Calculated properties

1. zinc-blende ZnSe: WC average electron effective mass 0.09 mₑ [experiment: electron mass 0.17 m_e (cubic)]
2. In2K3Cs9As6 in #6: PBE cell volume per atom 42 Å³ per atom